Formula	Case	Method	Remark	Ec,int from the path's maximum slope, forward direction [MV/cm]	Intrinsic coercive field for backward switching, from the steepest slope of the energy path [MV/cm]
w-ZnO:Ca with Ca at 25% of cation sites	(0001) film, +3% biaxial strain, Zn36Ca12O48 SQS cell, homogeneous polarization switching via the h-BN-like structure	r²SCAN	the same calculation in r2SCAN+rVV10 missed its lab check; real films switch at far lower fields	11.7	11.3
ferroelectric orthorhombic (Pca2_1) Hf0.5Zr0.5O2 with 3.12% uncompensated oxygen vacancies (per O site)	0% biaxially strained (111) film, disorder represented by a single Hf16Zr16O62 SQS, concerted polarization flip via Pbcm as the oxygens pass between cations from one side of their plane to the other	GGA-PBEsol	the same calculation in r2SCAN+rVV10 missed its lab check; real films switch at far lower fields	15.0	15.2
polar orthorhombic (Pca21) HfO2 with Y on 6.25% of the cation sites and compensating vacancies on 1.56% of the O sites	(111) film at +3% biaxial strain, one quasi-random Hf30Y2O63 cell, uniform polarization reversal with oxygen crossing the cation planes, through Pbcm	r²SCAN	the same calculation in r2SCAN+rVV10 missed its lab check; real films switch at far lower fields	20.7	19.4
wurtzite GaN co-doped with Ca (16.7% of cation sites) and Zr (16.7% of cation sites)	(0001) film, -2% biaxial strain, Ga32Ca8Zr8N48 SQS cell, homogeneous polarization switching via the h-BN-like structure	r2SCAN+rVV10	this method missed its lab check; real films switch at far lower fields	31.2	35.6
w-ZnO:Cd with Cd at 8.33% of cation sites	(0001) film, -1% biaxial strain, Zn44Cd4O48 SQS cell, homogeneous polarization switching via the h-BN-like structure	GGA-PBEsol	the same calculation in r2SCAN+rVV10 missed its lab check; real films switch at far lower fields	34.2	33.7
w-ZnO:Be with Be at 25% of cation sites	(0001) film, +2% biaxial strain, Zn36Be12O48 SQS cell, homogeneous polarization switching via the h-BN-like structure	r²SCAN	the same calculation in r2SCAN+rVV10 missed its lab check; real films switch at far lower fields	24.5	26.1
Mg- and Nb-codoped o-Hf0.5Zr0.5O2 (Pca2₁), Mg at 6.25% and Nb at 12.5% of the cation sublattice	stress-free boundary conditions, one quasirandom Hf13Zr13Nb4Mg2O64 simulation cell, whole-cell polarization switching that swaps polar and spacer layers	r2SCAN+rVV10	this method missed its lab check; real films switch at far lower fields	8.4	9.6
Mg- and Ta-codoped o-Hf0.5Zr0.5O2 (Pca2₁), Mg at 3.12% and Ta at 6.25% of the cation sublattice	cell relaxed to zero stress, single Zr15Hf14Ta2MgO64 SQS, all units switched together via the tetragonal structure	GGA-PBEsol	the same calculation in r2SCAN+rVV10 missed its lab check; real films switch at far lower fields	15.7	14.2
polar Pca2₁ Hf0.5Zr0.5O2 containing Zn on 3.12% of cation sites together with compensating O-site vacancies on 1.56% of O sites	(111) thin film, in-plane biaxial strain -2%, one Zr16Hf15ZnO63 quasirandom supercell, homogeneous ferroelectric switching with the path passing through the tetragonal polymorph	GGA-PBEsol	the same calculation in r2SCAN+rVV10 missed its lab check; the tetragonal structure is distorted; real films switch at far lower fields	12.7	8.2
Al- and W-codoped o-ZrO2 (Pca2₁), Al at 6.25% and W at 3.12% of the cation sublattice	stress-free boundary conditions, one quasirandom Zr29Al2WO64 simulation cell, whole-cell polarization switching that swaps polar and spacer layers	GGA-PBEsol	the same calculation in r2SCAN+rVV10 missed its lab check; real films switch at far lower fields	5.6	5.3
Pca21 Hf0.5Zr0.5O2 with S replacing 6.25% of the anions	zero pressure, single Hf16Zr16O60S4 SQS realization, uniform (no nucleation or domain walls) switching via Pbcm with through-plane O displacement past the cations	r2SCAN+rVV10	this method missed its lab check; real films switch at far lower fields	8.5	8.5
wurtzite AlN with Ca on 8.33% of the cation sites and Zr on 8.33% of the cation sites	(0001) film at -1% biaxial strain, one quasi-random Al40Ca4Zr4N48 cell, uniform polarization reversal through the layered hexagonal structure	LDA	the same calculation in r2SCAN+rVV10 missed its lab check; real films switch at far lower fields	33.2	31.8
ferroelectric orthorhombic (Pca2_1) Hf0.75Zr0.25O2 with 6.25% uncompensated oxygen vacancies (per O site)	zero pressure, single Hf24Zr8O60 SQS realization, uniform (no nucleation or domain walls) switching via Pbcm with through-plane O displacement past the cations	r2SCAN+rVV10	this method missed its lab check; real films switch at far lower fields	13.9	12.7
wurtzite AlN co-doped with Mg (8.33% of cation sites) and Si (8.33% of cation sites)	(0001) film, -2% biaxial strain, Al40Mg4Si4N48 SQS cell, homogeneous polarization switching via the h-BN-like structure	r2SCAN+rVV10	this method missed its lab check; real films switch at far lower fields	46.2	46.0
wurtzite ZnO with Zr on 2.08% of the cation sites and compensating vacancies on 2.08% of the cation sites	stress-free, one quasi-random Zn46ZrO48 cell, uniform polarization reversal through the layered hexagonal structure	r2SCAN+rVV10	this method missed its lab check; real films switch at far lower fields	13.8	14.3
Sn-substituted wurtzite ZnO (cation-site fraction 2.08%) with compensating cation vacancies (cation-site fraction 2.08%)	stress-free, one Zn46SnO48 SQS, homogeneous ferroelectric reversal along the path through the layered-hexagonal nonpolar reference	r²SCAN	the same calculation in r2SCAN+rVV10 missed its lab check; real films switch at far lower fields	14.0	14.2